Computed values

Calculations on Zr$_{2}$Pt$_{2}$InSb in I-42d, No. 122 with r²SCAN yield an average volume per atom of 22 Å³/atom.
Calculations on NbSnSb in Fddd, No. 70 with r²SCAN yield an average volume per atom of 22 Å³/atom.
With r²SCAN, we obtain for RbBa$_{2}$ReO$_{6}$ in P2$_{1}$/c, No. 14 an average volume per atom of 17 Å³/atom.
Calculations on Cs$_{2}$NpBr$_{5}$Cl in I4mm, No. 107 with r2SCAN+U yield an average volume per atom of 38 Å³/atom.
With r²SCAN, we obtain for Ba2Pt4Ge3As in P-4m2 an average volume per atom of 21 Å³/atom.
With r²SCAN, we obtain for Sr$_{2}$BiIn$_{3}$O$_{8}$ in R3m, No. 160 an average volume per atom of 16 Å³/atom.
Calculations on LaRhGe in P2$_{1}$/c, No. 14 with r²SCAN yield an average volume per atom of 22 Å³/atom.
With r2SCAN+U, we obtain for Rb$_{2}$Pu$_{3}$OsO$_{12}$ in P-1, No. 2 an average volume per atom of 16 Å³/atom.